Calculated properties

We ran r2SCAN on EuPaIr2 (Pmmn) and found that its g(EF) is 0.87 per eV per atom. When YSc2MgPd4 (R-3m) is calculated with r2SCAN, the g(EF) is 0.59 per eV per atom. When Nb4AuC2As (P-6m2) is calculated with r2SCAN, the g(EF) is 0.32 per eV per atom. When Y2Ag3SnS6 (C2/m) is calculated with r2SCAN, the g(EF) is 0.17 per eV per atom. We ran r2SCAN on Sr2CaSi2 (Immm) and found that its g(EF) is 0.13 per eV per atom. We ran r2SCAN on La7AsN5 (Cmcm) and found that its g(EF) is 0.28 per eV per atom. We ran r2SCAN on YPd3As2 (C2/m) and found that its g(EF) is 0.42 per eV per atom. We ran r2SCAN on Ba3Sr2Al5Sn (P-6m2) and found that its g(EF) is 0.32 per eV per atom.